{"compound": "YPt₂B₂C", "space_group": "I4/mmm", "method": "PBEsol", "ΔE_f [eV per atom]": -0.65}
{"compound": "FrCs₂K₃Br₆", "space_group": "C2/m", "method": "PBEsol", "ΔE_f [eV per atom]": -1.85}
{"compound": "TiZrGe", "space_group": "I4/mmm", "method": "r²SCAN+SOC", "remark": "doubtful: it includes the strain energy of another functional's geometry", "ΔE_f [eV per atom]": -0.52}
{"compound": "KAg₂BiCl₆", "space_group": "R3̄", "method": "MS2", "remark": "doubtful: it includes the strain energy of another functional's geometry", "ΔE_f [eV per atom]": -1.01}
{"compound": "Cu2InGaSe4", "space_group": "I-42m", "method": "r²SCAN+SOC", "ΔE_f [eV per atom]": -0.56}
{"compound": "PdNiGe", "space_group": "P4/nmm", "method": "BEEF-vdW", "ΔE_f [eV per atom]": -0.43}
{"compound": "BaLuO6I", "space_group": "P312", "method": "r²SCAN", "ΔE_f [eV per atom]": -2.10}
{"compound": "ordered In₀.₂₅Ga₀.₅Al₀.₂₅P", "space_group": "I4̄2m", "method": "HSE06", "ΔE_f [eV per atom]": -0.51}